Compound  Space group  Case  Method  Remark  Volume [Å^3/atom]
RuGe  No. 221  -  LDA  -  13
Cd4Sb2O  No. 139  -  SevenNet-l3i5 (machine-learned potential)  doubtful: it relaxed to a cell whose proportions differ from the given one's by over 8%  23
NaLiCr2F8  No. 71  (100)-plane biaxial strain: +0.8%  MACE-MPA-0 (machine-learned potential)  -  13
zincblende SiGe  -  at p = 3 GPa  Tersoff (force field)  -  21
NiCu  No. 12  uniaxial [010] strain of +2.4%  EAM (force field)  -  11
Zr2PbSiO8  No. 119  uniaxial [001] strain of +0.8%  PBEsol  -  12
W2Se3Te  P3m1  -  LDA  -  21
HfZrTiN3  No. 44  (001)-plane biaxial strain: +1.6%  PET-MAD-S 1.6 (machine-learned potential)  -  11